First-principles data

Task: estimate the LAK on r2SCAN geometries result for an O atom (bonded to 2 In and 1 Zn; 3.01 Å from the defect) at interstitial H (charge -1; as a hydroxyl; nearest metals Ga at 2.5 Å, Zn at 2.6 Å, Ga at 2.6 Å, In at 2.8 Å and Ga at 3.0 Å) in amorphous InGaZnO4 (cooled at 270 K/ps) (remark: such values missed their lab check; a learned potential made the glass; metals trap two of the electrons, and in HSE06 such forms are almost never as stable as charge +1; includes a lasting rearrangement of the glass).
Answer: ¹⁷O quadrupolar coupling constant C_Q 3.39 MHz